First-principles data

Within PET-MAD-S 1.6 (machine-learned potential), rhombohedral Sb2B3P4As in R3m is found to have a lowest optical phonon frequency at Γ (imaginary shown as negative) of -33.65 1/cm.